First-principles data

Task: estimate the PBEsol on HSE06 geometries result for a Mn atom occupying a Hf lattice site in ordered Hf$_{0.5}$Zr$_{0.5}$O$_2$ (Pc) (polar orthorhombic phase, Hf and Zr in alternate (001) planes, charge +1, spin 2, about C1 symmetry, nucleus: Mn with 6 O at 1.87 to 1.99 Å, part of the defect and with the most spin) (remark: not checked against measurements; a state with opposed spins is lower; the ground state is unsure).
Answer: ⁵⁵Mn quadrupole coupling constant C$_Q$ -6.37 MHz

Task: estimate the DD-PBE0 on HSE06 geometries result for a Mn atom occupying a Ga lattice site adjacent to a missing N atom in gallium(III) nitride (charge +2, spin 3/2, about Cs symmetry, nucleus: Mn with 3 N at 1.90 to 1.91 Å, part of the defect and with the most spin) (remark: not checked against measurements; may be spin-contaminated).
Answer: ⁵⁵Mn quadrupole coupling constant C$_Q$ -83.1 MHz

Task: estimate the DD-PBE0 on HSE06 geometries result for a Mn atom occupying a Mg lattice site in magnesia (charge +1, spin 2, about D4h symmetry, nucleus: Mn with 6 O at 1.98 to 2.17 Å, part of the defect and with the most spin) (remark: not checked against measurements).
Answer: ⁵⁵Mn quadrupole coupling constant C$_Q$ -61.5 MHz

Task: estimate the r2SCAN on HSE06 geometries result for a Mn atom occupying a Si lattice site in zinc-blende Si$_{0.5}$Ge$_{0.5}$ (F-43m) (an ordered alloy, charge -1, spin 2, about Cs symmetry, nucleus: Mn with 4 Ge at 2.46 to 2.52 Å, part of the defect and with the most spin) (remark: not checked against measurements; may be spin-contaminated).
Answer: ⁵⁵Mn quadrupole coupling constant C$_Q$ 54.8 MHz